Simulation summary

We ran DFT-r2SCAN on VRh₃Pt₁₂ in P4/mmm, tetragonal and found that its theoretical VBM–CBM gap is 0.00 eV.
When Sc₇In in Fm3̄m, cubic is calculated with DFT-r2SCAN, the theoretical VBM–CBM gap is 0.00 eV.
We ran r²SCAN+rVV10 on CdSn₂O₂BrCl in Cm, monoclinic and found that its theoretical VBM–CBM gap is 2.34 eV.
We ran GW (G₀W₀@HSE06) on HgAs2 in P-3m1 and found that its theoretical VBM–CBM gap is 0.79 eV.
We ran DFT-HSE06 on Ca₄N₂Te in Cmcm, orthorhombic and found that its theoretical VBM–CBM gap is 1.56 eV.
When Ba3In2As4 in C2/c is calculated with DFT-HSE06, the theoretical VBM–CBM gap is 1.39 eV.
We ran DFT-HSE06 on PaTaO₅ in C2/c, monoclinic and found that its theoretical VBM–CBM gap is 4.43 eV.
When C₈H₁₂FeKN₈ in C2/c, monoclinic is calculated with DFT-HSE06, the theoretical VBM–CBM gap is 3.08 eV.
We ran DFT-HSE06 on Bi6TcO12 in P-1 and found that its theoretical VBM–CBM gap is 1.60 eV.
When KPbCr₂F₉ in Pnma, orthorhombic is calculated with DFT-HSE06, the theoretical VBM–CBM gap is 5.46 eV.
When Cs₃LiHg₂Cl₉ in P3̄m1, trigonal is calculated with r²SCAN+rVV10, the theoretical VBM–CBM gap is 0.00 eV.
We ran DFT-r2SCAN on Ag₈Au₂Zn₃ in P1̄, triclinic and found that its theoretical VBM–CBM gap is 0.00 eV.
When Li₄Dy₃TmTe₈ in R3̄m, rhombohedral is calculated with DFT-HSE06 (remark: 4f levels left out), the theoretical VBM–CBM gap is 1.55 eV.
When Na₂Y₃(TeO₃)₄Cl₃ in C2/c, monoclinic is calculated with DFT-r2SCAN, the theoretical VBM–CBM gap is 3.95 eV.
When TlGeClF₂ in P2₁/m, monoclinic is calculated with DFT-HSE06, the theoretical VBM–CBM gap is 4.32 eV.
We ran DFT-HSE06 on Ca2GdO3 in P-3m1 and found that its theoretical VBM–CBM gap is 0.00 eV.
We ran DFT-HSE06 on MnSeO4 in Cmcm and found that its theoretical VBM–CBM gap is 3.66 eV.
We ran DFT-r2SCAN on Ca₂Ni₇ in R3̄m, rhombohedral and found that its theoretical VBM–CBM gap is 0.00 eV.
We ran DFT-r2SCAN on FeNi₂ in Immm, orthorhombic and found that its theoretical VBM–CBM gap is 0.00 eV.
We ran DFT-HSE06 on BaSnN₂ in I4̄2d, tetragonal and found that its theoretical VBM–CBM gap is 2.51 eV.
We ran r²SCAN+rVV10 on Ga₂TeSeS in Cc, monoclinic and found that its theoretical VBM–CBM gap is 1.45 eV.
We ran DFT-HSE06 on yttrium oxytungstate in P2₁2₁2₁, orthorhombic and found that its theoretical VBM–CBM gap is 4.82 eV.
When VO2 in C2/c is calculated with r²SCAN+U, the theoretical VBM–CBM gap is 0.76 eV. Experiment gives VO2 (monoclinic, P21/c) a band gap of 0.7 eV (low-temperature semiconducting phase).
When ScAlCO in R3̄m, rhombohedral is calculated with DFT-HSE06, the theoretical VBM–CBM gap is 1.18 eV.
When CsK₂PbCl₅ in Immm, orthorhombic is calculated with r²SCAN+rVV10, the theoretical VBM–CBM gap is 3.53 eV.
We ran DFT-r2SCAN on ScTi₅Pd₆ in Immm, orthorhombic and found that its theoretical VBM–CBM gap is 0.00 eV.
When Ra2InO3F in P4/nmm is calculated with DFT-HSE06, the theoretical VBM–CBM gap is 3.18 eV.
We ran DFT-HSE06 on Na₆CoS₄ in P6₃mc, hexagonal and found that its theoretical VBM–CBM gap is 3.25 eV.
When C₁₉H₁₁N₃ in P1̄, triclinic is calculated with r²SCAN+rVV10, the theoretical VBM–CBM gap is 1.88 eV.
We ran DFT-r2SCAN on Rh₂NiSb in P4/mmm, tetragonal and found that its theoretical VBM–CBM gap is 0.00 eV.
When C₁₃H₁₀F₂N₂O₃ in P1̄, triclinic is calculated with r²SCAN+rVV10, the theoretical VBM–CBM gap is 3.45 eV.
We ran DFT-HSE06 on Zr₂TeSe₂ in C2/c, monoclinic and found that its theoretical VBM–CBM gap is 0.00 eV.